Calculated properties

Calculations on TaCu3Zn2 in P4/mmm with OFR2 yield a volume of 13.1 A^3/atom.